Simulation summary

Au1 S2 Tl1 [I$\bar{4}$2d] by r²SCAN -> E$_{form}$ -0.1 eV atom⁻¹
O6 Pb1 Te1 Ti1 [P312] by r²SCAN -> E$_{form}$ -1.9 eV atom⁻¹